Computed values

B3LYP-D4/C-PCM with 12 explicit outer waters predicts that aqueous [Fe(C3H4N2)2(H2O)4]²⁺ (octahedral, quintet, ligand bound by 2 ring N, protonated at ring N ×2; ligand, in any protonation state: imidazole) has an average distance between Fe and the coordinating ring N of the ligand of 2.128 angstrom, an average Fe–OH₂ bond length of 2.218 angstrom, a total number of HBs donated to the outer solvating waters of 9 and a number of HOH···solute hydrogen bonds from the outer waters of 2.